{"formula": "Zr4MnFe3", "sg": "P4/mmm, no. 123", "xc": "r2SCAN", "states at the Fermi level per eV per atom of its element (Zr 4d)": 0.62, "states at the Fermi level per eV per atom of its element (Mn 3d)": 1.04, "states at the Fermi level per eV per atom of its element (Fe 3d)": 0.93}
{"formula": "AcCuO3", "sg": "Pm-3m, no. 221", "xc": "r2SCAN", "states at the Fermi level per eV per atom of its element (Cu 3d)": 0.11, "states at the Fermi level per eV per atom of its element (Ac 6d)": 0.001, "states at the Fermi level per eV per atom of its element (Ac 5f)": 0.002, "states at the Fermi level per eV per atom of its element (O 2p)": 0.068}
{"formula": "Y2Hf3Si4", "sg": "P21/c, no. 14", "xc": "r2SCAN", "states at the Fermi level per eV per atom of its element (Y 4d)": 0.74, "states at the Fermi level per eV per atom of its element (Hf 5d)": 1.05, "states at the Fermi level per eV per atom of its element (Si 3p)": 0.11}
{"formula": "Lu5Si3", "sg": "P63/mcm, no. 193", "xc": "r2SCAN", "states at the Fermi level per eV per atom of its element (Lu 5d)": 0.62, "states at the Fermi level per eV per atom of its element (Lu 4f)": 0.002, "states at the Fermi level per eV per atom of its element (Si 3p)": 0.084}
{"formula": "SrMgGaSn2", "sg": "I-4m2", "xc": "r2SCAN", "states at the Fermi level per eV per atom of its element (Sr 4d)": 0.24, "states at the Fermi level per eV per atom of its element (Ga 4s)": 0.11, "states at the Fermi level per eV per atom of its element (Ga 4p)": 0.21, "states at the Fermi level per eV per atom of its element (Sn 5s)": 0.053, "states at the Fermi level per eV per atom of its element (Sn 5p)": 0.44}
{"formula": "BaCu12Si6", "sg": "R-3m, no. 166", "xc": "r2SCAN", "states at the Fermi level per eV per atom of its element (Ba 5d)": 0.29, "states at the Fermi level per eV per atom of its element (Cu 3d)": 0.10, "states at the Fermi level per eV per atom of its element (Si 3p)": 0.45}
{"formula": "Ag3OsBr6Cl2", "sg": "C2/m, no. 12", "xc": "r2SCAN+rVV10", "states at the Fermi level per eV per atom of its element (Ag 4d)": 0.12, "states at the Fermi level per eV per atom of its element (Os 5d)": 0.43, "states at the Fermi level per eV per atom of its element (Br 4p)": 0.082, "states at the Fermi level per eV per atom of its element (Cl 3p)": 0.12}
{"formula": "CaPt3Al5", "sg": "Pnma, no. 62", "xc": "r2SCAN", "states at the Fermi level per eV per atom of its element (Ca 3d)": 0.34, "states at the Fermi level per eV per atom of its element (Pt 5d)": 0.16, "states at the Fermi level per eV per atom of its element (Al 3p)": 0.30}
{"formula": "Ca4PdZn3", "sg": "Pmm2, no. 25", "xc": "r2SCAN", "states at the Fermi level per eV per atom of its element (Ca 3d)": 0.62, "states at the Fermi level per eV per atom of its element (Pd 4d)": 0.11, "states at the Fermi level per eV per atom of its element (Zn 3d)": 0.006}
{"formula": "Tm2Zn17", "sg": "R-3m, no. 166", "xc": "r2SCAN", "states at the Fermi level per eV per atom of its element (Tm 5d)": 0.65, "states at the Fermi level per eV per atom of its element (Zn 3d)": 0.006}
{"formula": "Cu2MnS3", "sg": "Fdd2, no. 43", "xc": "r2SCAN", "states at the Fermi level per eV per atom of its element (Cu 3d)": 0.43, "states at the Fermi level per eV per atom of its element (Mn 3d)": 0.36, "states at the Fermi level per eV per atom of its element (S 3p)": 0.47}
{"formula": "Ca8RhAu2", "sg": "C2/m, no. 12", "xc": "r2SCAN", "states at the Fermi level per eV per atom of its element (Ca 3d)": 0.55, "states at the Fermi level per eV per atom of its element (Rh 4d)": 0.14, "states at the Fermi level per eV per atom of its element (Au 5d)": 0.031}
{"formula": "Ca2Rh4InSb3", "sg": "P-4m2", "xc": "r2SCAN", "states at the Fermi level per eV per atom of its element (Ca 3d)": 0.39, "states at the Fermi level per eV per atom of its element (Rh 4d)": 0.58, "states at the Fermi level per eV per atom of its element (In 5s)": 0.053, "states at the Fermi level per eV per atom of its element (In 5p)": 0.47, "states at the Fermi level per eV per atom of its element (Sb 5s)": 0.030, "states at the Fermi level per eV per atom of its element (Sb 5p)": 0.43}
{"formula": "Ba3Pd6In5", "sg": "Immm, no. 71", "xc": "r2SCAN", "states at the Fermi level per eV per atom of its element (Ba 5d)": 0.43, "states at the Fermi level per eV per atom of its element (Pd 4d)": 0.21, "states at the Fermi level per eV per atom of its element (In 5s)": 0.083, "states at the Fermi level per eV per atom of its element (In 5p)": 0.59}
{"formula": "HfCoRhPt", "sg": "Pmmm, no. 47", "xc": "r2SCAN", "states at the Fermi level per eV per atom of its element (Hf 5d)": 0.21, "states at the Fermi level per eV per atom of its element (Co 3d)": 0.67, "states at the Fermi level per eV per atom of its element (Rh 4d)": 0.25, "states at the Fermi level per eV per atom of its element (Pt 5d)": 0.12}
{"formula": "CuGaAl2", "sg": "Cmcm", "xc": "r2SCAN", "states at the Fermi level per eV per atom of its element (Cu 3d)": 0.097, "states at the Fermi level per eV per atom of its element (Ga 4s)": 0.15, "states at the Fermi level per eV per atom of its element (Ga 4p)": 0.32, "states at the Fermi level per eV per atom of its element (Al 3p)": 0.25}